First-principles data

## Br₂Ga (space group C2/m)
PBEsol+D4 results
remark: doubtful: it relaxed to a cell whose proportions differ from the given one's by over 8%
average volume per atom: 29.7 A^3/atom

## FMnSe (space group P3m1), +0.75% shear deformation between [11-20] and [1-100]
MS-PBEl results
mean density of states in a window of roughly ±0.2 eV centred on E_F: 0.322 states/eV per atom
⟨v_F⟩: 3.198 10⁵ m/s
spin polarisation near the Fermi level: 100 %
maximum local spin moment: 4.112 μ_B